Computed values

Formula & Functional & Remark & Result \\
\hline
Cc Cu2SiS3(010) on Pnma Sr3GeO(100) & r²SCAN+rVV10 with HSE06 band edges & - & valence offset (film less substrate) -1.59 eV; conduction offset (film less substrate) 0.26 eV \\
F-43m BP(110) on P-43m Cu3NbSe4(110) & r²SCAN+rVV10 with HSE06 band edges & - & valence offset (film less substrate) 0.20 eV; conduction offset (film less substrate) 0.00 eV \\
orthorhombic GdScO$_3$(001)/tetragonal InGaP$_2$(100) [zincblende (110)] & r²SCAN+rVV10 with HSE06 band edges & 4f levels left out & valence offset (film less substrate) -2.39 eV; conduction offset (film less substrate) 2.12 eV \\
R3c BiAlO3(11-20) on F-43m GaSb(110) & r²SCAN+rVV10 with HSE06 band edges & - & valence offset (film less substrate) -3.05 eV \\
CdAs₂O₆(10-10) (P-31m)/Tl₂PtCl₆(100) (Fm-3m) heterointerface & r²SCAN+rVV10 with HSE06 band edges & - & valence offset (film less substrate) -3.70 eV; conduction offset (film less substrate) -2.04 eV \\
F-43m ZnSe(110) on P-4m2 AlInAs2(112) [zincblende (110)], fit 2 & HSE & not checked against measurements & valence offset (film less substrate) -0.86 eV; conduction offset (film less substrate) 0.07 eV \\
tetragonal InGaAs$_2$(001) [zincblende (100)]/cubic CuI(100), coincidence cell 2 & r²SCAN+rVV10 with dielectric-dependent hybrid r²SCAN band edges & not checked against measurements & valence offset (film less substrate) 0.00 eV; conduction offset (film less substrate) -2.35 eV \\
tetragonal CdSnP$_2$(110)/chalcopyrite MgGeAs$_2$(110) & r²SCAN+rVV10 with HSE06 band edges & not checked against measurements & valence offset (film less substrate) -0.02 eV; conduction offset (film less substrate) -0.34 eV \\